Simulation summary

Calculations on ordered ZnS0.75Se0.25 (P3m1) with GW (G₀W₀@PBEsol) yield a theoretical lowest direct bandgap of 2.641 eV.
With DFT-PBEsol, we obtain for CsTiBr3 (P63/mmc) ((0001) biaxial strain, ε = +1%) a theoretical VBM–CBM gap of 0.0 eV.
Calculations on WSnS4 (Imma) (+0.5% axial strain in the [010] direction) with DFT (r2SCAN) yield a unit-cell parameter a of 6.770 Å, a lattice parameter b of 7.647 Å, a c lattice constant of 10.64 Å, a density ρ of 5.193 g cm⁻³, an average distance from each atom to its closest neighbor of 2.435 Å and a shortest bond length from Sn to its first coordination sphere of 2.621 Å.
With WC, we obtain for ordered Hf0.5Ti0.5O2 (P-4m2) a theoretical VBM–CBM gap of 2.4 eV. As measured, Hf0.5Ti0.5O2 (orthorhombic, Pbcn) has an optical gap of 3.42 eV (film, annealed, indirect allowed transition, XPS Hf:Ti 0.38:0.62, optical absorption).
Calculations on CrCo3 (R-3m) with PET-OMat-S (machine-learned potential) yield an atomic volume of 11 Å³ per atom.
With DFT-PBEsol, we obtain for a nanosheet of gallium(II) sulfide a valence band maximum below the vacuum level of 6.3 eV.
With HSE06@PBE, we obtain for thallium(I) chloride (Fm-3m) (+1.5% axial strain in the [001] direction) a theoretical VBM–CBM gap of 3.3 eV. When unstrained TlCl (CsCl structure, Pm-3m) is measured, the band gap is 3.25 eV (4.2 K, indirect, X6+ to R6-).
With GLLB-SC, we obtain for chalcopyrite CuBS2 ((001) biaxial strain, ε = +2.4%) a hole eff. mass (directional harmonic avg.) of 0.606 mₑ.
With GFN1-xTB (tight binding), we obtain for In2GaN3 (P3m1) (shear strain of +1.5% between the [1-100] and [0001] directions) a strain-induced change in total energy of 0.320 meV/atom and a shear component of the stress tensor of 0.420 GPa.
With PW91, we obtain for a nanosheet of ordered SnSe1.5S0.5 a valence band maximum below the vacuum level of 6.2 eV.
With DFT-PBEsol, we obtain for InGaNSb (R3m) ((10-10) biaxial strain, ε = +1.6%) a DOS near E_F (about ±0.2 eV) of 0.247 states/eV per atom and a mean in-plane stress (negative in compression) of 1.521 GPa.
Calculations on C (Cmcm) with GFN1-xTB (tight binding) yield a lowest zone-center optical phonon frequency (negative if imaginary) of 234.4 cm-1.